Simulation summary

HSE06 gives a (110) film of Pt3Cu (about 10 Å thick ({100} on the underlying cubic axes)) a work function of 5.51 eV.

PET-MAD-S 1.6+D3(BJ) (machine-learned potential) gives Ta at the Nb position (site 1 of 2) in niobium trisulphide-I (space group #2) (1 out of 8) a substitution energy of 0.13 eV.

PBEsol gives a two-dimensional crystal of VTeSe4 a computed gap between filled and empty levels of 0.186 eV and a computed widest gap near the Fermi level of 0.201 eV.

rev-vdW-DF2 predicts that the (110) surface of Ta4Ru (space group I4/m) (10.2 Å film) has a work function of 4.29 eV.

r²SCAN+rVV10 gives Au at the Ni position in Heusler LiNi2Ge (1 out of 16) a substitution energy of 0.75 eV.

WC gives RuOs2P12 (space group #2) a computed band gap of 1.13 eV.

PBEsol+DMFT predicts that Ni5GeAs2(001) surface (space group #71) (11.2 Å thick) has a computed band gap of 0.00 eV.

r2SCAN predicts that BaAu2GaGe (space group #67) has a density of states within about 0.4 eV of the Fermi level of 0.470 states/eV per atom.

TM gives Zr2TiPdTe8 (space group Pm) a computed band gap of 0.00 eV.

HSE06 gives c-boron nitride a computed widest gap near the Fermi level of 5.804 eV and a computed gap between filled and empty levels of 5.804 eV. When BN (F-43m) is measured, the band gap is 6.4 eV (zincblende, 300 K).

r2SCAN predicts that C at the B position in molybdenum iron boride (Mo2FeB2) (space group #127) (1 out of 12) has a density of states within about 0.4 eV of the Fermi level of 0.486 states/eV per atom, a spin polarisation near the Fermi level of 3.77 %, a net spin moment of the cell of 14.26 μB and a largest spin moment on one atom of 2.238 μB.

r2SCAN gives Sc at the Ir position in CuAu-type NbIr (1 out of 16) a substitution energy of 1.25 eV.

PET-OMat-S (machine-learned potential) gives Pt4Cu5(100) surface (space group #139) (15.8 Å thick) a surface energy of 1.85 J/m2.

HSE06+D3(BJ) gives a neutral Pt vacancy in Hf2PtS6 (space group P-3m1) (36-atom cell, from the pure elements) (remark: doubtful: it includes the strain energy of another functional's geometry) a defect formation energy of 4.27 eV.

PBEsol predicts that the (001) surface of Fe3Ni4 (space group Immm) (8.7 Å film) has a computed band gap of 0.00 eV.

HSE06 predicts that ScHf4N4 (space group I4/m) has a density of states within about 0.2 eV of the Fermi level of 0.277 states/eV per atom.